Simulation summary

| formula | symmetry | functional | remark | mixing energy relative to Hf$_{3}$Ti$_{2}$S$_{5}$Se$_{5}$ and Mo$_{3}$Ti$_{2}$S$_{5}$Se$_{5}$ in the Cm structure [meV/atom] |
|---|---|---|---|---|
| Hf2MoTi2S5Se5 | Cm | rVV10 | doubtful: the cell and its end members may not have kept one structure | 30.98 |